DFT results

compound  case  method  remark  binding energy of 3 H relative to free atoms (positive = bound), in charge state -1 before and after [eV]
Si vacancy with added 3 H near the interface of SiO2 on the polar faces of 4H-SiC  0.7 Å into the 4H-SiC from interface 1, the Si face, (0001), of 4H-SiC against SiO2  HISS  one site in one model; includes a wider rearrangement of the stack; its rebonding leaves an atom further out short of a bond; a broken-symmetry spin state; not checked against measurements  12.41